Calculated properties

Formula	System	Functional	Remark	Work function change upon coating (vacuum level shift, no band bending) [eV]
bare m-HfO₂(1̄11) surface	ordered monolayer of the carboxylic acid C13H10O2 (R-COOH → RCOO* + H*, R = biphenyl-4-yl, H* on a surface anion), coverage 2.29 molecules nm⁻², 1 per surface cell	BEEF-vdW on rev-vdW-DF2 geometries	this kind of calculation missed its lab check; such changes were mostly too negative	-1.48